Computed values

Mg3NbPt4 (P4/mmm) / DFT-r2SCAN / density of states at the Fermi energy including spin-orbit interaction 0.37 per eV per atom / E_coh with spin-orbit coupling 4.83 eV/atom
Pd9Au2Sb (P4/mmm) / DFT-r2SCAN / density of states at the Fermi energy including spin-orbit interaction 0.74 per eV per atom